Calculations on rock-salt AlAs (Fm-3m) with WC yield a near-Fermi-level density of states (DOS, window half-width ≈ 0.2 eV) of 0.403 states/eV per atom, an average band velocity magnitude at E_F of 7.546 10⁵ m/s and an energy difference ΔE with respect to the zincblende phase of 212.4 meV/atom.